Simulation summary

Q: What does PBEsol give for the (100) surface of LaIr2GeSi [I4mm] (12.4 Å film)?
A: The work function is 4.22 eV.

Task: estimate the HSE06 result for the (001) surface of Co8Cu [I4/mmm] (5.2 Å film) (remark: doubtful: the k-mesh, or the interpolation on it, may be too coarse).
Answer: work function 4.21 eV

Task: estimate the N12 result for the (10-11) facet of Ta6Co7 [No. 166] (12.3 Å film).
Answer: work function 3.91 eV

Task: estimate the r2SCAN+rVV10 result for the (110) surface of Ba3Au [Cmcm] (12.6 Å film).
Answer: work function 2.45 eV

Q: What does r²SCAN give for the (001) surface of Ta2Pd [Fmmm] (12.8 Å film)?
A: The work function is 4.93 eV.

Task: estimate the PBEsol result for a (001) thin film of YPt4Ge (about 14 Å thick (on the ordered crystal's own axes), with Lu for the outermost Y).
Answer: work function 4.11 eV

Task: estimate the HSEsol result for the (100) surface of SrRuIrSi2 [I-4m2] (6.2 Å film).
Answer: work function 3.99 eV

Task: estimate the HSE06 result for the (100) surface of Pd8AuZn2 [C2/m] (13.1 Å film).
Answer: work function 4.68 eV

Task: estimate the N12 result for a 2D sheet of HfTiSSe3 [No. 6] (2 layers) (remark: doubtful).
Answer: work function 5.25 eV

Task: estimate the WC result for the (100) facet of Ta2NbGe2 [No. 127] (10.2 Å film).
Answer: work function 4.56 eV

Task: estimate the HSE06 result for a (10-10) film of V2W (about 11 Å thick ({211} on the underlying cubic axes), with Nb for the outermost V).
Answer: work function 3.38 eV

Task: estimate the HSE06 result for the (001) facet of Au2Ag3 [No. 12] (4.5 Å film).
Answer: work function 4.36 eV